First-principles data

solid-state BNH3F3, crystalline molecular solid, Pbca phase, Z = 8 per primitive cell / rev-vdW-DF2 (remark: this method missed its lab check on differences between like compounds; probably too high, as the crystal has no thermal expansion or disorder) / sublimation entropy at 298 K and 1 bar 180 J/(mol K)
sublimation 1/2 Hf2(C6H15NSi)2(NMe2)4(s) → HfC10H27N3Si(g) (C6H15NSi has SMILES CC[Si]([N-2])(CC)CC), P21/c molecular solid, 2 f.u. in each primitive cell, hypothetical packing borrowed from the analogous titanium compound / rev-vdW-DF2 (remark: this method missed its lab check on differences between like compounds; probably too high, as the crystal has no thermal expansion or disorder) / sublimation entropy at 298 K and 1 bar 255 J/(mol K)